DFT results

DFT-r2SCAN gives the (1-11) surface of Zr3(AsO4)4(O2)2 in P-1 (ending in O over 2 O (out of 3 O), O (out of 3 O) and As) an E − E_VBM of occupied surface states of 0.77 eV and an isotropic surface stress f (tensile positive) of 0.7 N/m.
DFT-r2SCAN gives a (100) slab of thiospinel MnSc2S4 (terminated by a half-occupied layer of Mn over Sc2S4, from the bulk band edges) a conduction band minimum below the vacuum level of 4.25 eV.
DFT-r2SCAN gives the indium hafnium nitride InHf3N2 in #194 a nearest-neighbour Hf–N distance of 2.25 Å and a nearest-neighbour In–Hf distance of 3.07 Å.
DFT-r2SCAN gives the (0001) surface of Ti5Ga3 in P63/mcm (ending in half a plane of Ti over Ti3Ga3) a specific surface energy of 1.84 J m-2.
DFT-HSE06 gives a (02-21) slab of BaGe7P12 in #148 (terminated by P over Ge, from the bulk band edges) a conduction band minimum below the vacuum level of 3.72 eV.
DFT-r2SCAN gives a (001) slab of yttrium ruthenium boride YRuB2 in #62 (terminated by Ru over Y) a work function of 3.03 eV.
DD-RSH-CAM gives an Al_{Zn} center in cadmium zinc selenide CdZn4Se5 in #160 (site 3a: 0 0 0.2) a (0/+) donor level above the valence band of 2.44 eV and a donor ionization energy (0/+) of 0.02 eV.
r2SCAN+rVV10 with HSE06 band edges predicts that an Y_{Cd} center in CdInAsS in #160 has a (0/+) donor level above the valence band of 0.91 eV and a donor ionization energy (0/+) of 0.01 eV.